DFT results

When an In atom (bonded to 5 O at 2.06 to 2.25 Å) in underdense amorphous InGaZnO₄ of density 5.53 g/cm³ (defect-free, quenched sample 1) is calculated with r2SCAN with semicore states (remark: such values missed their lab check, which had only other elements; a learned potential made the glass), the ¹¹⁵In C_Q is 297 MHz. We ran HSE06-D3(BJ)//r2SCAN+rVV10 with a ωB97M-V cluster correction on the etch step (*O)3SiCl + H2O(g) → (*O)3Si(OH) + HCl(g) (H2O replacing Cl) on α-cristobalite SiO₂(101) slab terminated by 4.9 single Si–OH groups per nm² of surface (1.63 nm² cell) (remark: r2SCAN+rVV10 missed its lab check on barriers; a higher saddle may lie on the way) and found that its ΔE‡ relative to the adsorbed reactants is 1.11 eV, its ΔETS vs. isolated reactants is 0.38 eV and its reverse barrier height measured from the adsorbed product state is 0.93 eV.